Simulation summary

tau-manganese aluminum in P4/mmm was studied in r²SCAN, where its FM stabilisation energy with both spin configurations on a common structure equals -71.0 meV per magnetic atom, its Δ(E_AFM − E_FM) per +1% volumetric strain equals -6.81 meV per magnetic atom and its FM/AFM ratio of local magnetic moment magnitudes equals 0.90.
YScSbF in I4/mmm was studied in r2SCAN+rVV10, where its cell volume per atom equals 20.3 Å³/atom.
Within HSEsol, WI2Cl4 in C2/m is found to have a calculated E_g (direct) of 1.13 eV and a ρ of 4.30 g/cm³.
Lu4Hf3N4S6 in Pm was studied in GGA-PBEsol, where its enthalpy of formation equals -1.89 eV/atom.
beta-MgPd3 in Pm-3m was studied in the RPA on formation and cohesion (on PBEsol's orbitals), where its cohesive energy in the random-phase approximation equals 3.49 eV/atom and its compound formation energy from RPA total energies equals -0.49 eV/atom.
Within r2SCAN+rVV10, Bi2GaTe3Cl3 in R-3 is found to have a cell volume per atom of 30.4 Å³/atom.
KLiIn in I-42m was studied in r²SCAN, where its ρ equals 2.87 g/cm³, its E_compound − E_competing phases equals 55 meV atom⁻¹ and its cohesive energy equals 1.82 eV/atom.
Within HSE06 with spin-orbit coupling, TlBiTe2 in P63/mmc is found to have a HSE06 energy gap without minus with spin-orbit interaction of 0.94 eV.
Yb3TlH in Pm-3m was studied in r²SCAN, where its cell volume per atom equals 22.7 Å³/atom.
Within r2SCAN+rVV10, Na3SrNbO5 in C2/m is found to have a ρ of 3.90 g/cm³, an E_compound − E_competing phases of 41 meV atom⁻¹ and a cohesive energy of 5.18 eV/atom.
Within HSE, sodium tellurite in Cmc2_1 is found to have a calculated band gap of 4.55 eV.
Within r²SCAN, Be2(PO4)F in P1 is found to have a total magnetic moment per atom of 0.00 μB per atom.
K2MnBr6 in Fm-3m was studied in GGA-PBE, where its ρ equals 3.54 g/cm³ and its cohesive energy equals 2.69 eV/atom.
Within r2SCAN+rVV10, CsI4 in I4/mmm is found to have a total magnetic moment per atom of 0.00 μB per atom.
NaB2AsO6 in C2/c was studied in r²SCAN, where its ρ equals 4.32 g/cm³, its E_compound − E_competing phases equals 151 meV atom⁻¹ and its cohesive energy equals 5.30 eV/atom.
Li4NiFe3O8 in C2/m was studied in r²SCAN, where its cell volume per atom equals 8.9 Å³/atom.
Within r2SCAN+U, MnRuOCl4 in C2/m is found to have a maximum local moment m_max of 4.39 μ_B, a saturation magnetic polarisation J_s of 0.00 T and an energy change from FM to the most stable non-FM ordering of -31 meV per magnetic atom.
Within r2SCAN+U, Li3Co2(PO4)(P2O7) in P1 is found to have a cell volume per atom of 11.8 Å³/atom.
Within r2SCAN+U+rVV10, lithium manganese(III) oxide in I4_1/amd is found to have a total magnetic moment per atom of 0.00 μB per atom.
Eu3As2O6 in R-3m was studied in r²SCAN, where its maximum local moment m_max equals 6.75 μ_B, its saturation magnetic polarisation J_s equals 1.45 T, its absolute value of the spin polarization at E_F equals 99 % and its energy change from FM to the most stable non-FM ordering equals 6 meV per magnetic atom.
Cs4K3PdP2 in Cmcm was studied in r²SCAN, where its total magnetic moment per atom equals 0.00 μB per atom.
Y6OsCdZn in Immm was studied in r²SCAN, where its calculated band gap equals 0.00 eV.
Ta2Ir7B in C2/m was studied in GGA-PBE, where its cell volume per atom equals 14.3 Å³/atom.
IrCl2F4 in P-1 was studied in HSE, where its cell volume per atom equals 24.1 Å³/atom.